Simulation summary

formula & space group & theory & result \\
\hline
Sc₂PtAuGa₄ & Amm2 & r²SCAN & shortest Ga–Ga distance 2.54 Å; shortest Pt–Ga distance 2.56 Å; shortest Au–Ga distance 2.60 Å; shortest Sc–Pt distance 2.82 Å; shortest Sc–Au distance 2.85 Å \\
Sc₆Co₂Cu & Immm & r²SCAN & shear modulus G 28.9 GPa; Young's modulus (Y) 76.7 GPa; Poisson ratio (ν) 0.33; density 4.37 g/cm3; bulk modulus of elasticity 74.5 GPa; universal anisotropy factor AU 0.14 \\
Ca2Ag7 & Cmcm & r²SCAN & real part of the dielectric function at 633 nm -15; imaginary part of the dielectric function at 633 nm 6.2 \\
Rh2MoGa & P4/mmm & r²SCAN & 4d-projected electron count per Rh site in the occupied bands 8.3; normalized first moment of the occupied Rh 4d projected density of states about EF -3.26 eV; 4d-projected electron count per Mo site in the occupied bands 5.0; normalized first moment of the occupied Mo 4d projected density of states about EF -2.93 eV; 4s-projected electron count per Ga site in the occupied bands 1.0; normalized first moment of the occupied Ga 4s projected density of states about EF -7.99 eV \\
Li7Ni5O12 & C2 & r²SCAN+U & splitting between the top valence band and the next same-spin band 0.20 eV \\
CsNb₆S₈ & P-3 & r²SCAN & mean net atomic charge of Cs from Bader analysis 0.81 e; mean net atomic charge of Nb from Bader analysis 1.38 e; mean net atomic charge of S from Bader analysis -1.14 e \\
InSn₂ & C2/m & r²SCAN & shortest Sn–Sn distance 3.27 Å; shortest In–In distance 3.29 Å \\
Ti₃TaRh₂ & P4/mmm & r²SCAN & density of states at the Fermi energy including spin-orbit interaction 0.68 per eV per atom; cohesive energy Ec including the spin-orbit interaction 5.91 eV per atom \\